DFT results

1. wurtzite AlN (space group P63mc), C on N's site next to Zr on Al's site, charge -1, spin 1/2, about Cs symmetry, nucleus: Al with 4 N at 1.84 to 1.90 Å, 3.22 Å from the atom with the most spin, mean of 2 alike: DD-PBE0 on HSE06 geometries e²qQ/h of ²⁷Al -2.85 MHz, atomic spin population (Voronoi partitioning) 0.011 electrons